First-principles data

The recoil ejection of W from the surface of initially bare W(110), then modified (added H: 10.6 per nm²) (kick along the outward normal to the W atom, which has 10 W-W and 3 W-H bonds to the surface and lies 1.06 Å below the highest atom, 0.85 nm² cell at 0 K) was studied in r2SCAN molecular dynamics (remark: this method missed its lab check on differences between elements' cohesive energies; the free atom's calculated spin isn't the real one's; it probably has to squeeze past another atom; from the kinematics of one elastic head-on hit from behind, so not a sputtering threshold), where its minimum He ion energy needed to transfer the threshold recoil energy equals 133 eV, its minimum Ne ion energy needed to transfer the threshold recoil energy equals 31.2 eV, its minimum Ar ion energy needed to transfer the threshold recoil energy equals 19.0 eV, its minimum Kr ion energy needed to transfer the threshold recoil energy equals 12.9 eV, its minimum Xe ion energy needed to transfer the threshold recoil energy equals 11.4 eV and its electron beam energy at the knock-on threshold equals 591 keV.

Within DFT (PBEsol), the band of the Hf-Cl stretch of Cl bonded to Hf (mixed with the skeletal bend at Hf bonded to two Cl and three O; 2 modes per cell) at the reacting site before the step (O)2HfCl2* + H2O → (O)2HfCl(OH)* + HCl (earlier: HfCl4 binds at O-H and loses Cl as HCl, then the grafted group loses Cl as HCl to another O-H) on hydroxylated (-111) surface of monoclinic HfO2 with 2.3 terminal OH/nm² and 2.3 bridging OH/nm² (cell covering 1.3 square nanometres) (remark: not checked against measurements; less sure, as it couples to atoms that were held; rough, from few k-points) is found to have an IR intensity per cell summed over both in-plane directions of 140 km/mol.

Within TASK, an O vacancy with added H near the interface of amorphous La2O3 on amorphous SiO2 (0.3 Å into the amorphous SiO2 from interface 1) (remark: one site in one model; a metastable level in HSE06; includes a wider rearrangement of the stack; its depth differs with its charge; the same calculation in HSE06 missed its lab check) is found to have an Et − Ev (0/-1), a-La2O3 of 3.55 eV.

Within r2SCAN on HSE06 geometries, a complex of a Si-on-Ga substitution and an O-on-As substitution in GaAs (gallium(III) arsenide) (charge +1, spin 1/2, about C1 symmetry, nucleus: As with 4 Ga at 2.44 to 2.45 Å, 2.45 Å from the atom with the most spin) (remark: this charge is never the stable one) is found to have a ⁷⁵As nuclear quadrupole coupling constant of 19.8 MHz and a local spin population from Voronoi analysis of 0.066 electrons.

a regular Si atom (as a self-trapping site) near the interface of SiO2 on Si3N4 (2.4 Å into the amorphous Si3N4 from interface 1, at a site bonded to 4 N, Fermi level at the VBM of amorphous Si3N4) was studied in r2SCAN meta-GGA (remark: one site in one model; not checked against measurements), where its formation energy referenced to the neutral as-built site, charge state 0 equals 0.00 eV, its formation energy referenced to the neutral as-built site, charge state -1 equals 2.61 eV and its formation energy referenced to the neutral as-built site, charge state -2 equals 6.20 eV.

Within r2SCAN meta-GGA, a Fe-on-Ga substitution in β-gallia (C2/m, No. 12) (Ga octahedral site, q=+1, 2 unpaired spins) is found to have a minimum iron–oxygen separation r_min of 1.85 Å, a k_stretch(Fe–O) for the nearest O of 7.7 eV/Å², a d(Fe–O) for the 2nd–3rd nearest O atoms of 1.88 Å, a Fe–O stretching force constant for the 2nd to 3rd nearest O atoms of 7.8 eV/Å², a Fe–O distance (4th nearest O atom) of 1.90 Å and a Fe–O stretching force constant for the 4th nearest O atom of 5.6 eV/Å².

(001)-oriented polar orthorhombic Hf0.5Zr0.5O2 (space group Pca2_1) between short-circuited (110)-oriented tungsten electrodes (8 cation planes thick, ordered alloy, bcc W strained to fit the film, single domain, polarization counted from cubic fluorite, with Ga in place of all the outermost cations and 1/2 O removed for each outermost cation at its top interface, polarized away from the top interface) was studied in RPBE on r2SCAN+rVV10 geometries (remark: the same calculation in HSE06 missed its lab check; an interface reacted), where its n-type Schottky barrier with polarisation pointing away from the interface equals 2.64 eV, its electron barrier height for polarization directed toward the interface equals 1.82 eV, its p-type Schottky barrier with polarisation pointing away from the interface equals 1.52 eV and its hole barrier height for polarization directed toward the interface equals 2.34 eV.

A Ga atom (bonded to 5 O; 3.73 Å from the defect) at interstitial H (charge -1; as a hydroxyl; nearest metals Ga at 2.3 Å, In at 2.7 Å, In at 2.8 Å, In at 3.1 Å and Ga at 3.2 Å) in amorphous In-Ga-Zn oxide (In:Ga:Zn = 2:3:1) was studied in r2SCAN meta-GGA (remark: not checked against measurements; a learned potential made the glass; it may ionize in a larger cell; metals trap two of the electrons, and in HSE06 such forms are almost never as stable as charge +1; without the cell's charged background, about 0.2 eV higher per unit of positive charge; with the core hole its sign may differ), where its Ga 1s BE shift (initial state only) vs. mean Ga BE of the defect-free film equals -0.43 eV and its initial-state chemical shift of the Ga 1s XPS binding energy from the same atom's defect-free value equals 0.05 eV.

an O adatom on Ag(100) was studied in transition-state theory on r2SCAN+rVV10 (remark: this method missed its lab check on barriers), where its jump rate per path along the easiest diffusion direction at 25 °C equals 0.0018 s⁻¹, its jump rate per path along the easiest diffusion direction at 100 °C equals 2.2 s⁻¹, its jump rate per path along the easiest diffusion direction at 250 °C equals 7400 s⁻¹ and its jump rate per path along the easiest diffusion direction at 400 °C equals 660000 s⁻¹.

Within rev-vdW-DF2, MoI4 on Mo(110) with 10.7 preadsorbed O atoms per nm² (1.12 nm² of surface per periodic cell) (remark: this method missed its lab check on clean surfaces; the layer rearranges into a higher form than its reference, and a lower one may exist; it may split as it lands; the layer has a lower arrangement that the search missed) is found to have a chemisorption or physisorption energy (negative if bound) of -3.52 eV.

boron and lanthanum co-doped zinc blende AlN, 8.33 at.% B and 8.33 at.% La on the cation sublattice (fully relaxed Al40B4La4N48 supercell, one special quasi-random structure) was studied in r2SCAN meta-GGA (remark: not checked against measurements), where its lattice parameter a equals 4.428 Å.

Within transition-state theory with Eckart tunneling on PW6B95-D3(BJ)//ωB97X-D3(BJ), the gas-phase reaction MoH2Cp2 + HOSiH2OSiH2OH → MoH(OSiH2OSiH2OH)Cp2 + H2 (path: direct proton transfer from the second OH; second reactant: a molecular model of a pair of neighbouring silanols; surface modeled: silica) (remark: not checked against measurements) is found to have a log10(k∞/cm³ molecule⁻¹ s⁻¹) at 100 °C of -36.7, a log10(k∞/cm³ molecule⁻¹ s⁻¹) at 200 °C of -32.4, a log10(k∞/cm³ molecule⁻¹ s⁻¹) at 300 °C of -29.6 and a log10(k∞/cm³ molecule⁻¹ s⁻¹) at 400 °C of -27.5.